DFT results

a bilayer of GaSe-type Ga2SSe (S-Ga-Ga-Se from the bottom) on GaS midway between AbbA BaaB and AbbA CbbC stacking (stacking sequence read from the bottom up, capital letters denote anions, lattice-matched by strain) was studied in rev-vdW-DF2 (remark: not checked against measurements), where its electrostatic potential step Δφ across the slab (vacuum above minus below) equals 249.5 mV.
Within HSE06-D3(BJ) on r²SCAN+rVV10 geometries, AbC AcB-stacked antiparallel bilayer CdBr2 (stacking listed bottom to top, anions in uppercase) (remark: not checked against measurements) is found to have an electrostatic potential step Δφ across the slab (vacuum above minus below) of -5.8 mV.
Within rev-vdW-DF2 in Quantum ESPRESSO on VASP's geometries, a bilayer of H-MoSTe (Te-Mo-S from the bottom) on H-MoSTe (S-Mo-Te from the bottom) in AbA BaB stacking (stacking listed bottom to top, anions in uppercase) (remark: not checked against measurements; a Janus layer's step is sensitive to this code's pseudopotentials) is found to have an electrostatic potential step Δφ across the slab (vacuum above minus below) of -0.4 mV.
a parallel bilayer of GaSe-type InS in AbbA BccB stacking (stacking listed bottom to top, anions in uppercase) was studied in HSE06-D3(BJ) on r²SCAN+rVV10 geometries (remark: not checked against measurements), where its electrostatic potential step Δφ across the slab (vacuum above minus below) equals 19.3 mV.
a bilayer of GaSe-type Ga2SSe (S-Ga-Ga-Se from the bottom) on ZrS2 in AbC CbbC stacking (stacking sequence read from the bottom up, capital letters denote anions, lattice-matched by strain) was studied in HSE06-D3(BJ) on r²SCAN+rVV10 geometries (remark: not checked against measurements), where its electrostatic potential step Δφ across the slab (vacuum above minus below) equals 309.0 mV.
a bilayer of ZrSSe (S-Zr-Se from the bottom) midway between AbC AbC and AbC BcA stacking (sites lettered from the bottom, anions in capitals) was studied in optB86b-vdW (remark: not checked against measurements), where its electrostatic potential step Δφ across the slab (vacuum above minus below) equals -78.0 mV.
a bilayer of GaSe-type Ga2SeTe (Te-Ga-Ga-Se from the bottom) on SnSe2 in AbC BaaB stacking (stacking sequence read from the bottom up, capital letters denote anions, lattice-matched by strain) was studied in HSE06-D3(BJ) on r²SCAN+rVV10 geometries (remark: not checked against measurements), where its electrostatic potential step Δφ across the slab (vacuum above minus below) equals -264.8 mV.
Within optB86b-vdW, an antiparallel heterostructure with CdI2-type ZnBr2 as the upper layer and ZrS2 as the lower layer, AbC BaC stacked (stacking sequence read from the bottom up, capital letters denote anions, lattice-matched by strain) (remark: not checked against measurements) is found to have an electrostatic potential step Δφ across the slab (vacuum above minus below) of 71.1 mV, an interlayer shear frequency ωS in the rigid-layer model of 13.2 1/cm and an interlayer breathing mode frequency in the rigid-layer approximation of 33.7 1/cm.
a bilayer of SnSSe (Se-Sn-S from the bottom) on SnSe2 in AbC CbA stacking (sites lettered from the bottom, anions in capitals, strained to a common lattice) was studied in optB86b-vdW (remark: not checked against measurements), where its electrostatic potential step Δφ across the slab (vacuum above minus below) equals -320.1 mV.